With DFT (PBEsol), we obtain for a 2D form of SnO an IP of 5.51 eV.
Calculations on a 2D form of GeBiSbSe4 with rSCAN (remark: doubtful) yield an IP of 5.14 eV.
Calculations on a 2D form of BiSbS3 with HSE06@PBE yield an IP of 6.70 eV.
With DFT-LDA, we obtain for a 2D form of GaS (both in-plane lattice constants changed by +4.8%) an IP of 6.07 eV.
With DFT (PBE), we obtain for a 2D form of WCrO6 (both in-plane lattice constants changed by +1%) (remark: doubtful) an IP of 9.02 eV.
With DFT (PBEsol), we obtain for a 2D form of ordered MoS0.5Se1.5 (uniaxially strained in-plane by +1%, normal to a shortest lattice vector) (remark: doubtful) an IP of 5.35 eV.
Calculations on a sheet of Ge2PBr (-2% biaxial strain in its plane) with DFT-LDA yield an IP of 5.50 eV.
Calculations on a 2D form of BiSbSe2Te with DFT-LDA yield an IP of 5.76 eV.